Calculated properties

According to rev-vdW-DF2, the surface reaction MoO₂I₂_ads → MoOI₂_ads + O_ads on Mo(110) with 3.6 × 10¹⁴ cm⁻² of preadsorbed C₂H₅ (1.12 nm² cell) (remark: the layer rearranges into a higher form than its reference, and a lower one may exist) has a breaking Mo-O bond distance at the TS of 2.59 Å, an imaginary frequency of the transition state (magnitude, rigid slab) of 68 cm-1, a total net Bader charge of the adsorbed species in the TS geometry of -2.13 e and a ZPVE correction to the forward barrier height of -0.02 eV.